Computed values

Na2Sc2Ti3SnO12 [R3]
functional: HSE06 hybrid DFT
calculated band gap: 4.55 eV

L12-ordered Fe3Pt, Sb replacing Pt (Sb(Pt)), 1/8 substitution
functional: PBEsol+DMFT
largest lasting moment of a d shell in the paramagnet: 1.884 μB
largest instantaneous moment of a d shell: 2.444 μB

K2Na2ThO4 [C2/m], (001) surface, 7.1 Å thick
functional: r²SCAN+D3(BJ)-ATM
surface energy: 0.43 J/m2

Ga4Se3S [C2/m], Bi substituting for S, 1 in 4
functional: DFT-LDA
remark: doubtful
calculated widest gap near the Fermi level: 0.468 eV

Sn3Ge5Se5Te3 [Cm], neutral vacancy on the Se sublattice (V(Se)) (site 4 of 4), relative to the pure elements, supercell of 32 atoms
functional: DFT-LDA
remark: doubtful: it includes the strain energy of another functional's geometry
formation energy: 2.30 eV

MgScZr2 [P4mm], (110) surface, 6.7 Å thick
functional: rev-vdW-DF2
work function: 3.64 eV

MgPb2SnS4 [P-1], Bi substituting for Mg, 1 in 4
functional: SG4
remark: doubtful
substitution energy: 2.33 eV

ZrTa3Ga2 [Fmm2], (110) surface, 6.7 Å thick
functional: BEEF-vdW
calculated band gap: 0.00 eV

IrGe4 [P3_121], Au replacing Ge (Au(Ge)) (site 1 of 3), 1/24 substitution
functional: r²SCAN+rVV10
density of states within about 0.4 eV of the Fermi level: 0.254 states/eV per atom

Fe3PtPd2 [Pmmm], (110) surface, 6.5 Å film
functional: GGA-PBEsol
calculated band gap: 0.00 eV

CdSn3Se4 [R-3m], (10-10) surface, 4.8 Å thick
functional: HISS
electron affinity: 3.88 eV

NbTa4Mo4 [Imm2]
functional: BEEF-vdW
volume: 17.1 Å³/atom

TiCrIr6 [P-6m2]
functional: optPBE-vdW
density of states within about 0.4 eV of the Fermi level: 0.630 states/eV per atom

Ca3InGa, thin (001)-oriented layer, film thickness ca. 8 Å, Miller indices {110} in the underlying tetragonal lattice, Li substitution at the outermost Ca positions
functional: GGA-PBEsol
density of states within about 0.2 eV of the Fermi level: 0.535 states/eV per atom

NiPdSi [P-62m]
functional: OFR2
density of states within about 0.4 eV of the Fermi level: 0.330 states/eV per atom

Zr6VGa2 [P-62m]
functional: GGA-PBEsol
lattice constant a: 7.533 Å
lattice constant c: 3.620 Å
density: 6.885 g/cm³
mean distance to the nearest neighbour: 2.785 Å
shortest distance between two atoms: 2.643 Å

Mo2S2SeTe [C2/m]
functional: MACE-MPA-0+D3(BJ) (machine-learned potential)
volume: 20.3 Å³/atom

Ba5Au2Ga [I4/mcm], neutral Au-on-Ga antisite (Au(Ga)), supercell of 32 atoms
functional: r2SCAN meta-GGA
mean outward shift of the defect site's first shell of neighbours: 0.022 Å
largest shift of a host atom: 0.403 Å

Y6CuSe3S2 [C2/m], (010) surface, 17.8 Å film
functional: HSE06 hybrid DFT
work function: 2.63 eV

CsBr, thin (10-10)-oriented layer, about 13 Å thick, with thallium in place of the outermost cesium
functional: HSE06 hybrid DFT
calculated smallest direct gap: 4.568 eV

laitakarite (Bi4Se3), Ag replacing Bi (Ag(Bi)) (3-fold site), 1/16 substitution
functional: rVV10
substitution energy: 1.04 eV

AgNCO [P2_1/m], Sn replacing N (Sn(N)), 1/8 substitution
functional: r2SCAN meta-GGA
remark: doubtful: it includes the strain energy of another functional's geometry
substitution energy: 2.51 eV

Hf5Fe4Ga [P4/mmm]
functional: r2SCAN meta-GGA
remark: doubtful
lowest optical phonon at the zone centre (negative if imaginary): 45.43 cm⁻¹

MgGeP2 [I-42d], Au replacing Ge (Au(Ge)), 1/8 substitution
functional: GGA-PBEsol
calculated widest gap near the Fermi level: 0.950 eV
calculated gap between filled and empty levels: 0.000 eV
experimental value: undoped MgGeP2 (sphalerite, F-43m): band gap 2.0 eV